Q: What does r2SCAN give for Al2N4TiZn in Pc, #7?
A: The static k value is 11.0.

Q: What does r2SCAN give for IrOs2W in Cmcm, #63?
A: The magnetic moment is 0.00 μB/atom.